Computed values

Compound, System, Functional, Remark, min. harmonic freq. in the band [1/cm], Highest harmonic frequency in the band [1/cm]
"(001) face of silicon (2×1 structure, rest of the surface covered with H)", "band of the antisymmetric Si-H stretch of SiH3 bonded to Ge (2 modes per cell) at the reacting site after the step SiH3CH3(g) → SiH3* + CH3* (at neighbouring atoms of two dimers in one row (bare Ge and bare Ge)), cell covering 2.4 square nanometres", r2SCAN+rVV10, the product may have lower forms, 2210, 2217
α-cristobalite SiO2(101) with 4.9 single silanols per nm², "band of the rock of CH3 bonded to N (the 2nd highest in wavenumber of 3 such; 2 modes per cell) at the reacting site before the step O-Hf(C5H5)(NMe2)2* → O-HfH(C5H5)(NMe2)* + MeN=CH2 (earlier: HfCp(NMe2)3 binds at O-H and loses NMe2 as HNMe2), 1.6 nm² cell", r2SCAN+rVV10, such values missed their lab check in r2SCAN+rVV10, 1147, 1159
β-Si3N4(0001) with surface densities of 6.0 nm⁻² for NH2 and 6.0 nm⁻² for NH, "band of the symmetric N-H stretch of weakly hydrogen-bonded NH2 bonded to Si (7 modes per cell) at the reacting site before the step N-H* + MoF6 → N-MoF5* + HF, cell covering 1.5 square nanometres", r2SCAN+rVV10, such values missed their lab check in r2SCAN+rVV10, 3496, 3500
otherwise H-covered Ge(110), "band of the bend of GeH bonded to three Ge (2 modes per cell) at the reacting site before the step GeH4(g) → GeH3* + H* (at two bonded surface atoms (bare Ge and bare Ge)), 1.4 nm² cell", r2SCAN+rVV10, -, 566, 580